Computed values

When ZnLi2GeTe4 (space group I-4) is calculated with GGA-PBEsol, the electron effective mass m* is 0.54 m0.

When ordered Cs0.5K0.5NaSe (space group P4mm) is calculated with r²SCAN, the electron effective mass m* is 0.28 m0.

When ordered Cd0.25Hg0.25Zn0.5Te (space group P-42m) is calculated with GGA-PBEsol, the electron effective mass m* is 0.04 m0.

We ran GGA-PBEsol on GaPtTa (space group F-43m) and found that its electron effective mass m* is 0.19 m0.

When Cs3PO2S2 (space group Imm2) is calculated with PBEsol+U, the electron effective mass m* is 0.36 m0.

When InBi3Se3Te3 (space group R3m) is calculated with r2SCAN+rVV10, the electron effective mass m* is 0.21 m0.

When Zn4CaTe5 (space group I-4m2) is calculated with LDA, the electron effective mass m* is 0.11 m0.

We ran r²SCAN on HfZnN2 (space group R-3m) (remark: doubtful) and found that its electron effective mass m* is 0.51 m0.

When RhCsS2 (space group R-3m) is calculated with r²SCAN, the electron effective mass m* is 0.42 m0.

When ordered Cd0.125Zn0.875S0.5Se0.5 (space group P3m1) is calculated with GGA-PBEsol, the electron effective mass m* is 0.12 m0.

We ran r2SCAN-L on RhAuS2 (space group R-3m) and found that its electron effective mass m* is 0.36 m0.

When ordered Cs0.5Rb2.5Au2I (space group C2) is calculated with r²SCAN, the electron effective mass m* is 0.47 m0.

When YSc2InN4 (space group I4/mmm) is calculated with LDA, the electron effective mass m* is 0.31 m0.

We ran WC on TlGeGaF6 (space group P3) and found that its electron effective mass m* is 0.95 m0.

When CdHgIn2F10 (space group P-1) is calculated with HSE06, the electron effective mass m* is 0.48 m0.

When AgBa2LiAs2 (space group P-6m2) is calculated with LDA, the electron effective mass m* is 0.35 m0.

When SnMgPAs (space group I212121) is calculated with GLLB-SC, the electron effective mass m* is 0.14 m0.

We ran r²SCAN on Nb2Pb2O7 (space group Cmc21) and found that its electron effective mass m* is 1.27 m0.

We ran MS1 on HfPb2OS3 (space group Immm) and found that its electron effective mass m* is 0.23 m0.

When Li3PTe4 (space group P-43m) is calculated with GGA-PBEsol, the electron effective mass m* is 0.69 m0.

When Ga2MgSe4 (space group I-42m) is calculated with EV93, the electron effective mass m* is 0.20 m0.

When HIrS2 (space group R3m) is calculated with TPSS, the electron effective mass m* is 0.55 m0.

We ran SCAN+rVV10 on PbCd2S3 (space group P63mc) (remark: doubtful) and found that its electron effective mass m* is 0.61 m0.

When Ag2SrO2 (space group C2/c) is calculated with AM05, the electron effective mass m* is 1.07 m0.

When InAl4As3Sb2 (space group Imm2) is calculated with LAK, the electron effective mass m* is 0.19 m0.

When AgIrS2 (space group R3m) is calculated with r²SCAN, the electron effective mass m* is 0.25 m0.

When Bi3O4Br (space group P4/mmm) is calculated with r²SCAN, the electron effective mass m* is 0.28 m0.

We ran r²SCAN on Al4InBP6 (space group P3m1) and found that its electron effective mass m* is 0.17 m0.

We ran GGA-PBEsol on ordered Sc0.8Ga0.2N (space group Immm) and found that its electron effective mass m* is 0.27 m0.

When ordered Zn0.4Hg0.6S0.2Te0.8 (space group Cm) is calculated with HSE06, the electron effective mass m* is 0.06 m0.

When BaGeF4 (space group Amm2) is calculated with GGA-PBEsol, the electron effective mass m* is 0.64 m0.

We ran GGA-PBEsol on In2Zn2CdO6 (space group R3m) and found that its electron effective mass m* is 0.12 m0.